First-principles data

Mo1 Te4 W1, free-standing 2D crystal by DFT (LDA) -> unit cell dimension a 3.475 Å, length of lattice vector b 6.019 Å, mean nearest-neighbour distance 2.696 Å, separation of the outermost nuclei along the surface normal 3.607 Å
orthorhombic Ge3 O8 Si1 (No. 65) by DFT-PBEsol -> unit cell dimension a 6.162 Å, length of lattice vector b 6.185 Å, unit-cell edge length c 5.677 Å, volumetric mass density 5.740 g/cm³, mean nearest-neighbour distance 1.833 Å, distance from germanium to the closest atom in its first coordination shell 1.873 Å